First-principles data

With r2SCAN, we obtain for a Ga substitutional on Zr in monoclinic zirconium dioxide (q = -1) a distance from Ga to O (the 7th nearest O) of 2.72 Å and a stretching force constant between Ga and O (the 7th nearest O) of -1.7 eV/Å².

With r²SCAN with HSE06 band edges, we obtain for a Sb substitutional on Mg in tetragonal magnesium fluoride (remark: the host's gap may be too narrow) a transition level above valence band (+1/0) of 6.72 eV, a transition level below conduction band (+1/0) of 2.74 eV, a transition level above valence band (0/-1) of 7.90 eV, a transition level below conduction band (0/-1) of 1.57 eV, a transition level above valence band (-1/-2) of 8.56 eV and a transition level below conduction band (-1/-2) of 0.91 eV.

Calculations on B on Si's site next to C on N's site in β-Si3N4 [P63/m] (charge +2, C1 symmetry, atom: the defect's B, with 3 N as neighbours) with r2SCAN yield a single-atom (Einstein) wavenumber (stiffest axis, with all other atoms held) of 992 cm-1, a single-atom (Einstein) wavenumber (middle axis, with all other atoms held) of 910 cm-1 and a single-atom (Einstein) wavenumber (softest axis, with all other atoms held) of 593 cm-1.

With HSE06 on r²SCAN geometries, we obtain for 1.85 at.% In-substituted Si (Fd-3m, impurity density 9.2×10²⁰ cm⁻³) (periodically doped with neutral impurities, r2SCAN cell parameters from before doping, excluding SOC) (remark: not checked against measurements; its carriers are neither clearly free nor bound; the valence band edge is ill-defined) a shift on doping of the lowest level into which the valence band edge splits of -0.460 eV, a spectral weight of the lowest level into which the valence band edge splits of 29 %, a shift on doping of the second-lowest level into which the valence band edge splits of 0.360 eV and a spectral weight of the second-lowest level into which the valence band edge splits of 69 %.

With DD-RSH-CAM, we obtain for the Zn interstitial in wurtzite aluminum nitride [P6_3mc] a distance from the Zn atom to its nearest neighbour, N (charge +2) of 1.89 Å, a distance from the Zn atom to its nearest neighbour, N (charge 0) of 1.90 Å and a distance from the Zn atom to its nearest neighbour, N (charge -1) of 1.85 Å.

With r²SCAN+rVV10, we obtain for AlMe2Cl adsorbed on α-cristobalite SiO2(101) with 4.9 F per nm² (coverage 0.61 per nm², intact) a deformation energy of the surface of 0.08 eV, a deformation energy of the adsorbate of 0.08 eV, an interaction energy of the deformed adsorbate and surface of -0.80 eV and a nonlocal dispersion term of the adsorption energy of -0.27 eV.

Calculations on an O atom (bonded to 1 Ga and 2 Zn at 1.83 to 1.94 Å) in amorphous gallium zinc oxide with an atomic Ga:Zn ratio of 1:5 (undefected host, quenched structure no. 2) with HSE06 on r²SCAN geometries (remark: such values missed their lab check; a learned potential made the glass) yield a quadrupole coupling C_Q of ¹⁷O of 5.03 MHz.

Calculations on the gas-phase reaction InI3 + HF → InFI2 + HI with ωB97M-V (remark: not checked against measurements; the saddle lies below the separated products; the barrier from the reactants' complex may be much higher) yield an activation enthalpy at 298 K (one step, from separated reactants) of 44.7 kJ/mol, a Gibbs energy of activation at 298 K and 1 bar (one step, from separated reactants) of 83 kJ/mol, a Gibbs energy of activation at 500 K and 1 bar (one step, from separated reactants) of 110 kJ/mol, a Gibbs energy of activation at 700 K and 1 bar (one step, from separated reactants) of 137 kJ/mol and an activation entropy at 298 K and 1 bar (one step, from separated reactants) of -128 J/(mol K).